When the surface reaction cyclo[CH(O)CHCH$_{2}$CH$_{2}$CHCH](ads) → cyclo[CH(O)CHCH$_{2}$CHCHCH](ads) + H(ads) on Ir(211) is calculated with rev-vdW-DF2 (remark: not checked against measurements), the reaction energy (each species adsorbed separately) is -0.76 eV.